First-principles data

When L10 FePt [P4/mmm] (+3% uniaxial strain along [100], other dimensions held) is calculated with MEAM (force field), the strain energy is 11.49 meV/atom and the uniaxial stress σ (positive in tension) is 8.786 GPa.